DFT results

Calculations on Sc2MgO4 (Pnma) with r2SCAN yield a bulk modulus of 161 GPa. With r²SCAN+rVV10, we obtain for Pnma LaAsTe(001) on C2/c MgGeO3(110) a work of separation of 0.729 J/m², a shortest distance across of 2.42 Å and an interface dipole of 0.204 eV. Calculations on I4/mmm Bi2O2Se(112) on P63/mmc K3As(0001), fit 2 with r²SCAN+rVV10 yield a work of separation of 0.951 J/m², a shortest distance across of 2.49 Å and an interface dipole of 2.14 eV. With r²SCAN+rVV10 with HSE06 band edges, we obtain for a trigonal SrMg2Bi2(0001)/SiO2(101) (P41212) junction a valence offset (film less substrate) of 5.10 eV and a conduction offset (film less substrate) of -1.89 eV. With r²SCAN+rVV10 with HSE06 band edges, we obtain for P63/mmc Mg(0001) on Fm-3m Be2C(111) (remark: this method failed a lab check: a barrier's change between two metals on one substrate) an electron barrier of 1.13 eV and a hole barrier of 0.781 eV. With r²SCAN+rVV10, we obtain for the Ag(111)/KBr(110) (rock salt type) interface a spacing of 2.90 Å. With r²SCAN+rVV10, we obtain for a film of high-temperature BaSiO3(001) on rhombohedral KDyS2(10-14) a work of separation of 0.610 J/m², a shortest distance across of 2.19 Å and an interface dipole of -1.19 eV. Calculations on the Cr(110)/Ti2N(111) (anti-rutile type) interface with r²SCAN+rVV10 yield a work of separation of 3.44 J/m², a work of adhesion (at most twice the metal's surface energy) of 3.44 J/m², a contact angle of 84.5 degrees and a spacing of 2.02 Å. With r²SCAN+rVV10 with HSE06 band edges, we obtain for a film of tetragonal Zr3Te(110) on cubic AlAs(110) (remark: this method failed a lab check: a barrier's change between two metals on one substrate) an electron barrier of 0.413 eV and a hole barrier of 1.57 eV. With r²SCAN+rVV10 with HSE06 band edges, we obtain for a film of antifluorite Ir2P(111) on orthorhombic RuGa2(001) (remark: this method failed a lab check: a barrier's change between two metals on one substrate) an electron barrier of 0.861 eV and a hole barrier of -0.272 eV. With r2SCAN, we obtain for Bi2Ti2O7 (Fd-3m) a strain at the best match to 4H-SiC(0001) that keeps its symmetry of 15.7 %, a strain at the best simple match to 4H-SiC(0001) that keeps its symmetry of 15.7 % and a strain at the best simple match to 4H-SiC(0001) of 15.7 %. With r²SCAN+rVV10, we obtain for a film of hexagonal Re(0001) on trigonal BaMg2Sb2(0001) a shortest distance across of 2.79 Å and an interface dipole of 1.93 eV.